ZrTiCo2Ni12 (I4/mmm) | r²SCAN | volume: 11.4 Å³/atom
La3LuO6 (Cm) | GGA-PBEsol | volume: 15.2 Å³/atom
Li4SrBi2 (#166) | r²SCAN | volume: 24.5 Å³/atom
NiPt3Si4Ge4 (#123) | GGA-PBEsol | volume: 16.2 Å³/atom
CaPbTe2 (#123) | revTPSS | volume: 33.6 Å³/atom
Co2Ni3Cu2 (#107) | EAM (force field) | volume: 11.2 Å³/atom
Au4InSb (#216) | r²SCAN | volume: 20.6 Å³/atom
Ba6Ni2S7O (#5) | GGA-PBEsol | volume: 26.2 Å³/atom
Ba3Zr2PbO9 (P-3m1) | SCAN | volume: 15.1 Å³/atom
Ti4CoAl3 (#8) | HSE03 | volume: 15.3 Å³/atom
Sn5S8Se2 (C2/m) | PET-MAD-S 1.6+D3(BJ) (machine-learned potential) | volume: 23.6 Å³/atom
Na2HgSnSe4 (#82) | r²SCAN | volume: 30.9 Å³/atom